Computed values

C on Si's site near the interface of nitrided SiO2 on the polar faces of 4H-SiC, 0.7 Å into the 4H-SiC from interface 1, the Si face, (0001), of 4H-SiC against nitrided SiO2, at a site bonded to 3 C + 1 N by HISS (remark: one site in one model; the same calculation in HSE06 missed its lab check) => ε(+1/0) − E_VBM, 4H-SiC 0.80 eV, ε(0/-2) − E_VBM, 4H-SiC 3.57 eV